Computed values

formula; space group; system; theory; remark; result; lab value
trigonal Al2 C2 Cr1 Ta3; #156; +3% equibiaxial strain in (0001), other strain components zero; r²SCAN; -; "average nearest-neighbor distance 2.306 angstrom; smallest first-neighbour distance of chromium 2.030 angstrom; longest Cr bond length in the first coordination shell 2.030 angstrom"; -
tetragonal Cu1 Rh1; #141; -; MACE-MPA-0 (machine-learned potential); -; "arithmetic mean of the Voigt and Reuss shear moduli 64.65 GPa; E_VRH 172.6 GPa; elastic constant C11 215.3 GPa; elastic constant C12 152.6 GPa; elastic constant C13 148.2 GPa; elastic constant C33 241.9 GPa"; -
CoGe; P63/mmc; started as P63/mmc; MS-PBEl; doubtful: it includes the strain energy of another functional's geometry; energy relative to the C2/m phase 67.97 meV per atom; -
monoclinic MoF₅ (molybdenum pentafluoride); #12; -; HSEsol; -; theoretical band gap 1.92 eV; -
monoclinic Cs1 H1 Sn1; #11; -; BEEF-vdW; -; incompressibility 10 GPa; -
hexagonal Ge1 Y1; #194; B4-type starting model; HSE06; -; "electronic DOS in a window of about ±0.2 eV centered on the Fermi energy 1.113 states/eV per atom; mean magnitude of the group velocity on the Fermi surface 3.091 10⁵ m/s"; -
tetragonal Ga1 Ge1 Mn1; #129; -; rSCAN; -; magnetic moment 0.82 μ_B/atom; saturation moment per atom 0.553 μB (Cu2Sb type)
Ca2LaIn9; I4/mmm; I4/mmm order with 56% unlike pairs; MACE-MPA-0 (machine-learned potential); -; ΔE relative to the P4/mmm configuration 6.102 meV per atom; -